Computed values

Q: What does r2SCAN+SOC + Boltzmann transport with a constant relaxation time give for lanthanum hexaboride [Pm-3m] (r2SCAN structure) (remark: the same calculation in r2SCAN missed its lab check on Hall coefficients for a constant mean free path)?
A: The ordinary Hall effect (OHE) coefficient at 295 K (weak field, negative for electrons) is -3.67 ×10⁻¹⁰ m³/C.

Q: What does ωB97X-D3(BJ) (ωB97X-V for some structures) give for an intermediate of the gas-phase oxidative addition MoCp(CO)(NO) + H2 → MoH2Cp(CO)(NO) (singlet, with both the old and the new bonds)?
A: The entropy relative to the separated reactants at 298 K and 1 bar is -119.9 J/(mol K).